Simulation summary

## BaSb<sub>2</sub>Po<sub>5</sub> (space group P4/mmm, tetragonal)
r2SCAN results
volume: 38 Å^3/atom

## LiCu2P2 (space group I4/mmm)
PBEsol results
ρ(300 K) for 8 nm × 8 nm wire: 26.7 μΩ cm